According to r²SCAN+rVV10 on rev-vdW-DF2 geometries, one Na atom on suspended single-layer 1H-TaS2 with two vertically aligned S vacancies, one per face (remark: this method missed its lab check; noisy, as this method makes the sheet falsely magnetic) has an energy at the most stable site relative to an adatom on the pristine sheet of 0.14 eV.
According to RPBE on r²SCAN+rVV10 geometries, one Y atom on free-standing 1H-MoS2 single layer with one column of S (upper and lower) substituted by O (remark: the same calculation in r2SCAN+rVV10 missed its lab check) has an energy at the most stable site relative to an adatom on the pristine sheet of -1.17 eV.